DFT results

Rb<sub>2</sub>CaMgBi<sub>2</sub> (space group P-4m2, #115); PBEsol; formation energy per atom: -0.61 eV per atom
LaRu<sub>2</sub>GeP (space group I4mm, #107); PET-OMat-S (machine-learned potential); formation energy per atom: -0.88 eV per atom
ScAlO<sub>3</sub> (space group Pmc2<sub>1</sub>, #26); r2SCAN+rVV10; formation energy per atom: -3.53 eV per atom
ScZrZn<sub>4</sub>Ga<sub>2</sub> (space group P-6m2, #187); r2SCAN+SOC; formation energy per atom: -0.27 eV per atom
InB3Sb4 (space group P-4m2); LDA (remark: doubtful: it includes the strain energy of another functional's geometry); formation energy per atom: 0.44 eV per atom
Mg2Zr2Hg (space group I4/mmm); revTPSS; formation energy per atom: -0.10 eV per atom
Mg<sub>2</sub>PdAuAl (space group C2/c, #15); MACE-MPA-0 (machine-learned potential); formation energy per atom: -0.58 eV per atom
CsSiSe3 (space group P-1); HSE06; formation energy per atom: -0.83 eV per atom
Na2LiRhH6 (space group P-3m1); PET-MAD-S 1.6 (machine-learned potential); formation energy per atom: -0.41 eV per atom
HfPdAgZn (space group F-43m, #216); r2SCAN; formation energy per atom: -0.32 eV per atom
CoCu<sub>5</sub> (space group Cmmm, #65); AM05 (remark: doubtful: it includes the strain energy of another functional's geometry); formation energy per atom: 0.12 eV per atom
HfTaAsP (space group P6<sub>3</sub>mc, #186); HSE06 (remark: doubtful: it includes the strain energy of another functional's geometry); formation energy per atom: -0.99 eV per atom